Simulation summary

Ta2CrGe3C6 [P3m1] by r²SCAN -> theoretical Eg 0.00 eV
orthorhombic Ge₂N₂O [Imm2], -1% biaxial strain in the (100) plane by PBEsol+D3(BJ) -> theoretical Eg 2.77 eV
C3H6MoN2O6 [P21/m], at 1.5 GPa by DD-RSH-CAM -> theoretical Eg 5.72 eV
tetragonal FeGaAl [I4mm], at 6 GPa by WC -> theoretical Eg 0.00 eV
monoclinic Gd₂Mn₂O₇ [C2/m], -2.4% uniaxial strain along [100] by HSE06 -> theoretical Eg 0.00 eV
tetragonal CsAg₂OCl [P4/mmm] by TPSSh -> theoretical Eg 1.14 eV
Pb5BeS3Se3 [P3m1] by r²SCAN -> theoretical Eg 0.88 eV
tetragonal Mn₂Ni₄SiGe [P4/mmm] by r²SCAN -> theoretical Eg 0.00 eV
rhombohedral In₈NAs₇ [R3] by LDA -> theoretical Eg 0.00 eV
Mg3CdWO6 [R3m] by LDA -> theoretical Eg 0.00 eV
trigonal MgHg₅Te₆ [P3m1] by M06-SX -> theoretical Eg 0.41 eV
cubic V₇Co [Im-3m] by HSE06 -> theoretical Eg 0.00 eV
tetragonal Pb₂RuTaO₆ [P4/mmm], +2% biaxial strain in the (110) plane by OFR2 -> theoretical Eg 0.00 eV
AlIn3N3As [Pm] by HSE06 -> theoretical Eg 0.00 eV
tetragonal Ca₂Au₅Al₂ [P4/mmm], +1% biaxial strain in the (100) plane, other dimensions held by SG4 -> theoretical Eg 0.00 eV
monoclinic MnSnSe₄ [P2/m], spins up-down-up-down by HISS -> theoretical Eg 0.00 eV